1. MoCoAl2 [P4/mmm]: LDA density of states within about 0.2 eV of the Fermi energy 0.599 states/eV per atom, average vF 3.990 10⁵ m/s
2. ordered Cr2Ga0.5Al0.5C [P-6m2], (0001)-plane biaxial strain: +1%: WC density of states within about 0.2 eV of the Fermi energy 0.880 states/eV per atom
3. SnNbS2Se2 [P3m1], external pressure of 8 GPa: r2SCAN+rVV10 density of states within about 0.2 eV of the Fermi energy 0.443 states/eV per atom
4. InGaCuO4 [R3m], -2% [0001] uniaxial strain: PW91 density of states within about 0.2 eV of the Fermi energy 0.235 states/eV per atom, spin polarisation in the vicinity of the Fermi level -91.43 %, largest atomic spin magnetic moment 0.604 Bohr magnetons